| Formula | Space group | Case | Theory | Remark | Result |
|---|---|---|---|---|---|
| non-crystalline InGaZnO4 | - | O atom (neighbours Ga at 1.87 Å (which has 4 O), Ga at 1.96 Å (5 O), Ga at 2.02 Å (6 O), In at 2.21 Å (6 O)), pristine, quenched model 4 | r2SCAN ΔSCF | not checked against measurements; a learned potential made the glass | oxygen 1s core-level binding energy minus its mean value in the film without defects -0.12 eV |
| α-quartz SiO2 | P3221 | Sn on Si's site next to interstitial H, charge 0, spin 1/2, about C1 symmetry, nucleus: O with 2 Si at 1.62 Å, 2.97 Å from the atom with the most spin | HSE | - | isotropic ¹⁷O hyperfine constant A_iso -54.3 MHz; electron–nuclear dipolar coupling constant T for ¹⁷O (A∥ = A_iso + 2T) -6.78 MHz; ¹⁷O nuclear quadrupole coupling e²Qq/h -5.45 MHz; EFG asymmetry parameter η 0.28; Voronoi spin population of the atom 0.077 electrons; net s-electron spin within the atom's projector augmented-wave sphere 0.006 electrons |